organosilicate glass (SiCOH) with one methyl group to three Si (modelled as Si30C10O55H30), reaction Si-O + H2S → Si-SH + H-O of one molecule with one Si-O bond, at one 1.62 Å bond picked as typical, with the attacked Si bonded to 4 O, and the leaving O to 2 Si at an angle of 137° to the bond by r²SCAN+rVV10 (remark: this method missed its lab check on reaction energies; the glass is a bond-switching model; the attacked bond doesn't fully break) -> ΔGr (T = 25 °C, pi = 1 bar for every gas) 2.13 eV, ΔGr (T = 400 °C, pi = 1 bar for every gas) 2.77 eV, ΔGr (T = 900 °C, pi = 1 bar for every gas) 3.59 eV
amorphous SiO2 containing one OH for every six silicon atoms (simulated as Si36O75H6), reaction Si-O + HBr → Si-Br + H-O of one molecule with one Si-O bond, single site chosen for a low-energy product: bond length 1.61 Å, Si under attack with 4 O neighbors, departing O with 2 Si neighbors and a bond angle of 141° by r²SCAN+rVV10 (remark: this method missed its lab check on reaction energies; the glass is a bond-switching model) -> ΔGr (T = 25 °C, pi = 1 bar for every gas) 0.46 eV, ΔGr (T = 400 °C, pi = 1 bar for every gas) 1.04 eV, ΔGr (T = 900 °C, pi = 1 bar for every gas) 1.77 eV
amorphous sp²-BN, reaction B-N + HBr → B-Br + H-N of one molecule with one B-N bond, for cleavage of one 1.48 Å bond chosen for its low final-state energy, with attack on B bound to 3 N and the leaving N bridging 3 B at 102° and 143° to the cleaved bond by r²SCAN+rVV10 (remark: this method missed its lab check on reaction energies; the glass is a bond-switching model; other bonds change too; the molecule splits at another bond first) -> ΔGr (T = 25 °C, pi = 1 bar for every gas) -1.39 eV, ΔGr (T = 400 °C, pi = 1 bar for every gas) -0.80 eV, ΔGr (T = 900 °C, pi = 1 bar for every gas) -0.03 eV
Hf2Si2O5N2 glass, reaction Hf-N + H2 → Hf-H + H-N of one molecule with one Hf-N bond, site selected as typical, Hf–N distance 2.46 Å, first shell of 5 O and 3 N for the attacked Hf, 1 Si and 3 Hf for the leaving N, Hf–N–neighbor angles 94°, 94°, 127° by r²SCAN+rVV10 (remark: this method missed its lab check on reaction energies; a learned potential made the glass; other bonds change too; the search is unsure in glasses with a metal) -> ΔGr (T = 25 °C, pi = 1 bar for every gas) 1.84 eV, ΔGr (T = 400 °C, pi = 1 bar for every gas) 2.37 eV, ΔGr (T = 900 °C, pi = 1 bar for every gas) 3.10 eV
amorphous LaAlO3, reaction La-O + H2 → La-H + H-O of one molecule with one La-O bond, at one 2.4 Å bond picked for a low transition state, with the attacked La bonded to 7 O, and the leaving O to 1 Al and 2 La at angles of 102° and 125° to the bond by r²SCAN+rVV10 (remark: this method missed its lab check on reaction energies; a learned potential made the glass; other bonds change too; the search is unsure in glasses with a metal) -> ΔGr (T = 25 °C, pi = 1 bar for every gas) 0.53 eV, ΔGr (T = 400 °C, pi = 1 bar for every gas) 1.04 eV, ΔGr (T = 900 °C, pi = 1 bar for every gas) 1.72 eV
Al3O3N glass, reaction Al-O + NH3 → Al-NH2 + H-O of one molecule with one Al-O bond, at one 1.78 Å bond picked for a low transition state and for a low product, with the attacked Al bonded to 4 O and 1 N, and the leaving O to 3 Al at angles of 131° and 134° to the bond by r²SCAN+rVV10 (remark: this method missed its lab check on reaction energies; a learned potential made the glass; other bonds change too; the search is unsure in glasses with a metal; the attacked bond doesn't fully break) -> ΔGr (T = 25 °C, pi = 1 bar for every gas) 0.69 eV, ΔGr (T = 400 °C, pi = 1 bar for every gas) 1.36 eV, ΔGr (T = 900 °C, pi = 1 bar for every gas) 2.20 eV
H-containing amorphous SiBCN (8 at.% H, simulated as Si28B24N54C8H10), reaction B-N + CH3OH → B-OCH3 + H-N of one molecule with one B-N bond, for cleavage of one 1.47 Å bond chosen for its low final-state energy, with attack on B bound to 3 N and the leaving N bridging 3 B at 96° and 118° to the cleaved bond by r²SCAN+rVV10 (remark: this method missed its lab check on reaction energies; the glass is a bond-switching model; this glass's gap and easiest reactions may be those of defects; the molecule splits at another bond first; the attacked bond doesn't fully break) -> ΔGr (T = 25 °C, pi = 1 bar for every gas) -1.91 eV, ΔGr (T = 400 °C, pi = 1 bar for every gas) -1.16 eV, ΔGr (T = 900 °C, pi = 1 bar for every gas) -0.20 eV
P2O5-SiO2 glass with an atomic ratio Si:P of 8:1 (model composition Si32P4O74), reaction P-O + H2S → P-SH + H-O of one molecule with one P-O bond, one bond, 1.59 Å, low-TS and low-product site, attacked P: 4 O, leaving O: 1 P, 1 Si, at 136° to the bond by r²SCAN+rVV10 (remark: this method missed its lab check on reaction energies; the glass is a bond-switching model) -> ΔGr (T = 25 °C, pi = 1 bar for every gas) 0.45 eV, ΔGr (T = 400 °C, pi = 1 bar for every gas) 1.05 eV, ΔGr (T = 900 °C, pi = 1 bar for every gas) 1.80 eV
Si32C16O48H32 supercell representing OSG (SiCOH) with one CH2 bridge per three oxygen bridges, reaction Si-C + H2S → Si-SH + H-C of one molecule with one Si-C bond, site selected as typical, Si–C distance 1.84 Å, first shell of 3 O and 1 C for the attacked Si, 2 H and 2 Si for the leaving C, Si–C–neighbor angles 110°, 110°, 110° by r²SCAN+rVV10 (remark: this method missed its lab check on reaction energies; the glass is a bond-switching model) -> ΔGr (T = 25 °C, pi = 1 bar for every gas) 1.32 eV, ΔGr (T = 400 °C, pi = 1 bar for every gas) 1.89 eV, ΔGr (T = 900 °C, pi = 1 bar for every gas) 2.61 eV
amorphous Ta3N5, reaction Ta-N + H2S → Ta-SH + H-N of one molecule with one Ta-N bond, at one 2.09 Å bond picked as typical, with the attacked Ta bonded to 5 N, and the leaving N to 4 Ta at angles of 97°, 99° and 148° to the bond by r²SCAN+rVV10 (remark: this method missed its lab check on reaction energies; a learned potential made the glass; other bonds change too; the search is unsure in glasses with a metal; the attacked bond doesn't fully break) -> ΔGr (T = 25 °C, pi = 1 bar for every gas) 1.95 eV, ΔGr (T = 400 °C, pi = 1 bar for every gas) 2.62 eV, ΔGr (T = 900 °C, pi = 1 bar for every gas) 3.47 eV